Calculated properties

1. magnesium and molybdenum co-doped ZrO₂, monoclinic P21/c polymorph, 3.12% and 3.12% of cation sites respectively, relaxed lattice parameters and positions (zero stress), one Zr₃₀MgMoO₆₄ SQS, no configurational averaging: r2SCAN+rVV10 ECN(Mg) 6.0, mean bond length around Mg 2.140 angstrom, ECN(Zr) 6.7, mean bond length around Zr 2.138 angstrom, ECN(Mo) 5.9, mean bond length around Mo 1.956 angstrom